formula  symmetry  observed  functional  result
AgCu₃TiSe₄  P4̄3m  -  r²SCAN+rVV10  density 5.83 g/cm³; energy above competing phases -2 meV/atom; cohesive energy 4.02 eV/atom
HfGeS  P4/nmm  density = 9.09 g/cm³ (tetragonal, X-ray density)  r2SCAN meta-GGA  density 9.02 g/cm³; energy above competing phases -42 meV/atom; cohesive energy 5.58 eV/atom; states at Fermi level 0.13 per eV per atom
K₂Mo₅ReS₆  Pm  -  r²SCAN+rVV10  density 5.41 g/cm³; energy above competing phases 57 meV/atom; cohesive energy 5.02 eV/atom; states at Fermi level 0.26 per eV per atom
BaCu₉P₂  I4/mmm  -  r2SCAN meta-GGA  density 7.23 g/cm³; energy above competing phases 33 meV/atom; cohesive energy 3.91 eV/atom; states at Fermi level 0.36 per eV per atom
PtZnSn  Pnma  -  r²SCAN+rVV10  density 12.00 g/cm³; energy above competing phases 71 meV/atom; cohesive energy 4.19 eV/atom; states at Fermi level 0.37 per eV per atom
simple cubic Bi  Pm-3m  Bi (R-3m): cohesive energy = 209.6 kJ/mol (sublimation enthalpy at 298 K); Bi (native bismuth, R-3m): density = 9.8 g/cm³  r²SCAN+rVV10  density 10.26 g/cm³; cohesive energy 2.49 eV/atom; states at Fermi level 0.525 per eV per atom
In₂SCl₃  R3̄m  -  r²SCAN+rVV10  density 3.91 g/cm³; energy above competing phases 111 meV/atom; cohesive energy 3.15 eV/atom
K7AuC58  P2/m  -  r2SCAN meta-GGA  density 2.24 g/cm³; energy above competing phases 31 meV/atom; cohesive energy 6.86 eV/atom; states at Fermi level 0.22 per eV per atom
AlO(OH)  Pmn21  density = 3.533 g/cm³ (δ)  r²SCAN+rVV10  density 3.56 g/cm³; energy above competing phases 22 meV/atom; cohesive energy 5.47 eV/atom
Li₃Pa₇P₆S₁₀  P1  -  r²SCAN+rVV10  density 6.18 g/cm³; cohesive energy 5.49 eV/atom
NaZnP  P4/nmm  -  r²SCAN+rVV10  density 3.60 g/cm³; energy above competing phases 13 meV/atom; cohesive energy 2.64 eV/atom
KSnAsTe  Pca2₁  -  r2SCAN meta-GGA  density 4.08 g/cm³; energy above competing phases 36 meV/atom; cohesive energy 2.89 eV/atom
YNiBC  P4/nmm  -  r2SCAN meta-GGA  density 5.88 g/cm³; energy above competing phases -23 meV/atom; cohesive energy 6.25 eV/atom; states at Fermi level 0.17 per eV per atom
CsScV₂O₇  R3m  -  r2SCAN meta-GGA  density 3.25 g/cm³; energy above competing phases -14 meV/atom; cohesive energy 5.97 eV/atom
GeOsS  P2/m  -  r2SCAN meta-GGA  density 9.69 g/cm³; cohesive energy 5.05 eV/atom; states at Fermi level 0.487 per eV per atom
VH₂  I4/mmm  VH2 (Fm-3m): density = 4.51 g/cm³, cohesive energy = 3.42 eV per atom  r²SCAN+rVV10  density 4.48 g/cm³; energy above competing phases -125 meV/atom; cohesive energy 3.50 eV/atom; states at Fermi level 0.41 per eV per atom